First-principles data

* TaNbN2 [#12]: DFT-PBE volume per atom 10.9 A^3/atom
* TiTaO4 [#65]: WC density of states within about 0.2 eV of the Fermi energy 0.510 states/eV per atom, spin polarisation near the Fermi level 48.07 %, largest atomic spin magnetic moment 0.461 μB